DFT results

the reaction CH3CH2CH3* → CH3CHCH3* + H* on Ni/Si-terminated NiSi(010) (axes b < a < c)
functional: harmonic transition-state theory on optB88-vdW//rev-vdW-DF2
remark: the same calculation in rev-vdW-DF2 missed its lab check on barriers
log10 of the forward rate constant in s⁻¹ (200 °C): -0.5
log10 of the forward rate constant in s⁻¹ (300 °C): 1.7
log10 of the forward rate constant in s⁻¹ (400 °C): 3.2
log10 of the backward rate constant in s⁻¹ (300 °C, per site at unit coverages): -1.9
log10 of the reaction probability per collision from the gas (300 °C): -10.2

reaction Rh(cod)(Cp)* → Rh(cyclo[CCH2CH2CHCHCH2CH2CH])(Cp)* + H* on Rh(211) precovered with 7.9 NH per nm², 1.78 nm² cell, cod: 1,5-cyclooctadiene
functional: harmonic transition-state theory on r2SCAN+rVV10//rev-vdW-DF2
remark: the same calculation in rev-vdW-DF2 missed its lab check on clean surfaces' barriers; the slab's lower magnetic state isn't used; may be too fast, as any rise to the separated fragments isn't counted
log10 of the forward rate constant in s⁻¹ (200 °C): -0.2
log10 of the forward rate constant in s⁻¹ (300 °C): 2.0
log10 of the forward rate constant in s⁻¹ (400 °C): 3.6
log10 of the reaction probability per collision from the gas (300 °C, if the layer doesn't block it): -5.1

Mo(PF3)6* → Mo(PF3)5* + PF3* on Mo(110) precovered with 6.8 O atoms/nm², 1.75 nm² cell
functional: harmonic transition-state theory on optB88-vdW//rev-vdW-DF2
remark: the same calculation in rev-vdW-DF2 missed its lab check on clean surfaces' barriers
log10 of the forward rate constant in s⁻¹ (200 °C): -0.4
log10 of the forward rate constant in s⁻¹ (300 °C): 2.1
log10 of the forward rate constant in s⁻¹ (400 °C): 3.8
log10 of the reaction probability per collision from the gas (300 °C, if the layer doesn't block it): -8.6

reaction Ru(dmbd)(CO)3* → Ru(CO)3* + dmbd* on Al-terminated RuAl(100) precovered with 1.9 CH3CH(CH2)CH3 per nm², 1.61 nm² cell, dmbd: 2,3-dimethylbutadiene
functional: harmonic transition-state theory on r2SCAN+rVV10//rev-vdW-DF2
remark: the same calculation in rev-vdW-DF2 missed its lab check on clean surfaces' barriers; DFT didn't follow the whole path; may be too fast, as any rise to the separated fragments isn't counted
log10 of the forward rate constant in s⁻¹ (200 °C): 9.0
log10 of the forward rate constant in s⁻¹ (300 °C): 9.8
log10 of the forward rate constant in s⁻¹ (400 °C): 10.3

the reaction Al(Me-amd)(C2H5)* → Al(C2H5)* + Me-amd* on Al-terminated NiAl(100), Me-amd: N,N'-dimethylacetamidinate
functional: harmonic transition-state theory on RPBE//rev-vdW-DF2
log10 of the forward rate constant in s⁻¹ (200 °C): 8.1
log10 of the forward rate constant in s⁻¹ (300 °C): 9.1
log10 of the forward rate constant in s⁻¹ (400 °C): 9.9
log10 of the backward rate constant in s⁻¹ (300 °C, per site at unit coverages): 4.3

cyclo[CH2CH2CH2CH2CH2](ads) → cyclo[CH2CH2CH2CH2CH](ads) + H(ads) over Al/Cu-terminated θ-CuAl2(101)
functional: harmonic transition-state theory on optB88-vdW//rev-vdW-DF2
remark: the same calculation in rev-vdW-DF2 missed its lab check on barriers
log10 of the forward rate constant in s⁻¹ (200 °C): -3.3
log10 of the forward rate constant in s⁻¹ (300 °C): -0.6
log10 of the forward rate constant in s⁻¹ (400 °C): 1.2
log10 of the backward rate constant in s⁻¹ (300 °C, per site at unit coverages): 1.3
log10 of the reaction probability per collision from the gas (300 °C): -12.4

Si2H6* dissociation into SiH3SiH2* and H* on the Si-terminated (112) surface of tetragonal WSi2 with 6.4 preadsorbed Br atoms per nm², 1.24 nm² cell
functional: harmonic transition-state theory on r2SCAN+rVV10//rev-vdW-DF2
remark: the same calculation in rev-vdW-DF2 missed its lab check on clean surfaces' barriers; the surface itself rearranges; the layer has a lower arrangement that the search missed; the saddle has no imaginary mode on a rigid slab; the saddle is mainly another motion than the bond's breaking
log10 of the forward rate constant in s⁻¹ (200 °C): 1.1
log10 of the forward rate constant in s⁻¹ (300 °C): 2.9
log10 of the forward rate constant in s⁻¹ (400 °C): 4.2

the reaction Co(Me-amd)2* → Co(Me-amd)* + Me-amd* on Co/Si-terminated CoSi(100) precovered with 14.1 Si per nm², 1.56 nm² cell, Me-amd: N,N'-dimethylacetamidinate
functional: harmonic transition-state theory on r2SCAN+rVV10//rev-vdW-DF2
remark: the same calculation in rev-vdW-DF2 missed its lab check on clean surfaces' barriers; the surface itself rearranges; the barrier may be far too high, as the path may not begin at the reactant's lowest pose; the energy of spin polarization is rev-vdW-DF2's; the saddle is mainly another motion than the bond's breaking; the slab's lower magnetic state isn't used; may be too fast, as any rise to the separated fragments isn't counted; may be bound too weakly, as this method favours another spin; DFT didn't follow the whole path
log10 of the forward rate constant in s⁻¹ (200 °C): -1.2
log10 of the forward rate constant in s⁻¹ (300 °C): 0.9
log10 of the forward rate constant in s⁻¹ (400 °C): 2.4

the reaction Al(N(CH3)2)(iPr-amd)* → Al(N(CH3)2)* + iPr-amd* on Al/Cu-terminated η2-CuAl(001) (axes b < c < a), iPr-amd: N,N'-diisopropylacetamidinate
functional: harmonic transition-state theory on rev-vdW-DF2
remark: this method missed its lab check on barriers; the barrier may be too low, as DFT didn't follow the whole path; DFT didn't follow the whole path
log10 of the forward rate constant in s⁻¹ (200 °C): 2.7
log10 of the forward rate constant in s⁻¹ (300 °C): 4.4
log10 of the forward rate constant in s⁻¹ (400 °C): 5.5
log10 of the backward rate constant in s⁻¹ (300 °C, per site at unit coverages): 2.6

dissociation of adsorbed HfHCl2 into adsorbed HfCl2 and H on the Hf/N-terminated HfN(100) surface
functional: harmonic transition-state theory on optB88-vdW//rev-vdW-DF2
remark: the same calculation in rev-vdW-DF2 missed its lab check on barriers
log10 of the forward rate constant in s⁻¹ (200 °C): 5.7
log10 of the forward rate constant in s⁻¹ (300 °C): 7.0
log10 of the forward rate constant in s⁻¹ (400 °C): 7.9
log10 of the backward rate constant in s⁻¹ (300 °C, per site at unit coverages): 9.1

the reaction AlH2(Cp)* → AlH(Cp)* + H* on Al-terminated Ni2Al3(10-11)
functional: harmonic transition-state theory on RPBE//rev-vdW-DF2
remark: an adsorbate's ring lies on the surface, and has nearly left its metal
log10 of the forward rate constant in s⁻¹ (200 °C): 13.0
log10 of the forward rate constant in s⁻¹ (300 °C): 13.1
log10 of the forward rate constant in s⁻¹ (400 °C): 13.1

elementary step SiHF* → SiH* + F* on the Si-terminated (210) surface of HfSi (cell with b < c < a)
functional: harmonic transition-state theory on rev-vdW-DF2
remark: this method missed its lab check on barriers
log10 of the forward rate constant in s⁻¹ (200 °C): 11.4
log10 of the forward rate constant in s⁻¹ (300 °C): 11.7
log10 of the forward rate constant in s⁻¹ (400 °C): 11.9
log10 of the backward rate constant in s⁻¹ (300 °C, per site at unit coverages): 9.3